- the gas-phase ion-pair formation e⁻ + SnMe(NMe2)2 → Sn(NMe2)2⁺ + CH3⁻ + e⁻: ωB97M-V//ωB97X-D3(BJ) (remark: not checked against measurements) E_th (thermochemical, 0 K) 8.02 eV
- dissociative attachment of a free electron to CHCl (gas phase, products CCl⁻ and H): r²SCAN-D4//ωB97X-D3(BJ) (remark: not checked against measurements; a ground state's spin is unsure) E_th (thermochemical, 0 K) 1.99 eV
- gas-phase DEA reaction GaFI + e⁻ → GaI + F⁻: PBE0-D3(BJ)//ωB97X-D3(BJ) (remark: not checked against measurements) E_th (thermochemical, 0 K) 0.02 eV
- the gas-phase dissociative electron attachment e⁻ + Si(OMe)3(OCH2CF3) → Si(OMe)3⁻ + OCH2CF3: B2GP-PLYP-D3(BJ)//ωB97X-D3(BJ) (remark: not checked against measurements) E_th (thermochemical, 0 K) 4.14 eV
- the gas-phase dissociative ionization e⁻ + CrI2 → CrI + I⁺ + 2 e⁻: r²SCAN-D4//ωB97X-D3(BJ) (remark: not checked against measurements; includes a large, rough spin-orbit shift) E_th (thermochemical, 0 K) 12.92 eV
- H-atom loss on electron ionization of gaseous HNiPr2 (products: (CH3)2CHNHC(CH3)2⁺ + H + 2 e⁻), parent molecule: diisopropylamine: B2GP-PLYP-D3(BJ)//ωB97X-D3(BJ) (remark: this method's mean absolute error is over its lab check's limit) E_th (thermochemical, 0 K) 8.48 eV
- ionizing collision of an electron with a free HfS molecule yielding Hf + S⁺ + 2e: B2GP-PLYP-D3(BJ)//ωB97X-D3(BJ) (remark: not checked against measurements; includes a large, rough spin-orbit shift; an atom's spin-orbit lowering may be too small) E_th (thermochemical, 0 K) 16.36 eV
- ion-pair dissociation of gaseous Ge(SiH3) into Ge⁺ and SiH3⁻ by electron impact: PBE0-D3(BJ)//ωB97X-D3(BJ) (remark: not checked against measurements) E_th (thermochemical, 0 K) 8.87 eV
- the gas-phase dissociative ionization e⁻ + SiF2(SH) → SiF(SH)⁺ + F + 2 e⁻: CCSD(T)//ωB97X-D3(BJ) (remark: not checked against measurements) E_th (thermochemical, 0 K) 14.04 eV
- gas-phase dissociative electron attachment e⁻ + C2HF3 → CHF=CF⁻ + F, parent molecule: trifluoroethylene: B2GP-PLYP-D3(BJ)//ωB97X-D3(BJ) (remark: not checked against measurements) E_th (thermochemical, 0 K) 3.44 eV
- gas-phase electron-impact dissociative ionization ReH2 + e⁻ → H⁺ + ReH + 2e⁻: ωB97M-V//ωB97X-D3(BJ) (remark: not checked against measurements; a ground state's spin is unsure) E_th (thermochemical, 0 K) 15.94 eV
- the gas-phase dissociative electron attachment e⁻ + TeCl(OMe) → TeCl⁻ + OCH3: r²SCAN-D4//ωB97X-D3(BJ) (remark: not checked against measurements) E_th (thermochemical, 0 K) -0.19 eV
- the gas-phase dissociative electron attachment e⁻ + SiHMe3 → SiHMe2 + CH3⁻: r²SCAN-D4//ωB97X-D3(BJ) (remark: not checked against measurements) E_th (thermochemical, 0 K) 3.70 eV
- the gas-phase dissociative electron attachment e⁻ + CH2=CHCN → CH2CCN + H⁻, parent molecule: acrylonitrile: B2GP-PLYP-D3(BJ)//ωB97X-D3(BJ) (remark: not checked against measurements; spin-contaminated) E_th (thermochemical, 0 K) 4.02 eV
- the gas-phase dissociative ionization e⁻ + Ti(NH2)2(NMe2) → Ti(NH2)(NMe2)⁺ + NH2 + 2 e⁻: PBE0-D3(BJ)//ωB97X-D3(BJ) (remark: not checked against measurements) E_th (thermochemical, 0 K) 9.99 eV
- the gas-phase ion-pair formation e⁻ + SnMe(OMe) → Sn(OMe)⁺ + CH3⁻ + e⁻: r²SCAN-D4//ωB97X-D3(BJ) (remark: not checked against measurements) E_th (thermochemical, 0 K) 8.90 eV